DFT results

[r²SCAN] K2TiRuF6 (Fm-3m, No. 225) (remark: doubtful): E_f = -2.6 eV/atom
[PET-OMat-S+D3(BJ) (machine-learned potential)] Ca4TaSbN6 (C2, No. 5): E_f = -1.0 eV/atom
[optB86b-vdW] Ba2NiZnAs2 (P-6m2) (remark: doubtful: it includes the strain energy of another functional's geometry): E_f = -0.8 eV/atom
[AM05] Ca6SeTe2S3 (C2, No. 5) (remark: doubtful: it includes the strain energy of another functional's geometry): E_f = -1.9 eV/atom
[r²SCAN] In2Sc5TiAg4 (I4/mmm, No. 139): E_f = -0.3 eV/atom
[r²SCAN] YPdAs (F-43m, No. 216): E_f = -1.2 eV/atom
[LAK] MgHg2Cd2S5 (Imm2) (remark: doubtful: it includes the strain energy of another functional's geometry): E_f = -0.7 eV/atom
[r²SCAN+SOC] TiAlSi (P-62m, No. 189) (remark: doubtful: it includes the strain energy of another functional's geometry): E_f = -0.5 eV/atom
[HSE06] RuNiCu2Al4 (Pmmm, No. 47) (remark: doubtful: it includes the strain energy of another functional's geometry): E_f = -0.6 eV/atom
[PBEsol] Sr2LuWO6 (C2/m, No. 12): E_f = -2.9 eV/atom
[PBEsol] CaAuP (P6_3/mmc, No. 194): E_f = -0.9 eV/atom
[LDA] MoAu2Cu (P4mm, No. 99): E_f = 0.1 eV/atom
[SevenNet-l3i5 (machine-learned potential)] barium orthostannate (Fddd, No. 70): E_f = -2.3 eV/atom
[SG4] SrMg2PtGe (I4mm, No. 107): E_f = -0.6 eV/atom
[r²SCAN] Ta2NbAsSb2 (Amm2, No. 38): E_f = -0.2 eV/atom
[PET-OMAD-S+D3(BJ) (machine-learned potential)] Ga2TeSe (Pm, No. 6): E_f = -0.4 eV/atom
[PBEsol] Y2Co4AlGa3 (Amm2): E_f = -0.4 eV/atom
[AM05] dipotassium diselenide (P6_3/mmc, No. 194): E_f = -0.9 eV/atom
[r²SCAN+SOC] Si3Ge3N8 (Cc, No. 9): E_f = -0.7 eV/atom
[r²SCAN] Al5PAs2Sb2 (Imm2, No. 44): E_f = -0.5 eV/atom
[WC] TiAgSn (P6_3/mmc, No. 194) (remark: doubtful: it includes the strain energy of another functional's geometry): E_f = -0.1 eV/atom
[r²SCAN+rVV10] Cu2As (P4/nmm, No. 129): E_f = 0.0 eV/atom
[PBEsol] Mg2Sc2Ag3 (R-3m, No. 166): E_f = -0.2 eV/atom
[PBEsol] BaZnGa (P4/nmm, No. 129): E_f = -0.3 eV/atom
[PBEsol+D3(BJ)] Ca6Si2O (Fm-3m, No. 225) (remark: doubtful: it includes the strain energy of another functional's geometry): E_f = -1.0 eV/atom
[r²SCAN] BaBiPO6 (P312): E_f = -1.9 eV/atom
[r²SCAN] Mn8B3C (P422, No. 89): E_f = 0.0 eV/atom
[HSE06] CaCu2Sn2 (C2/m, No. 12): E_f = -0.3 eV/atom
[MS2] SrZnOTe (Cmc2_1, No. 36) (remark: doubtful: it includes the strain energy of another functional's geometry): E_f = -1.6 eV/atom
[PBEsol] Ag2LaInSi (I4mm, No. 107): E_f = -0.4 eV/atom
[rVV10] ScSb3Se4TeS (Pm, No. 6): E_f = -0.6 eV/atom
[AM05] Cd4HgTe5 (R3m, No. 160) (remark: doubtful: it includes the strain energy of another functional's geometry): E_f = -0.4 eV/atom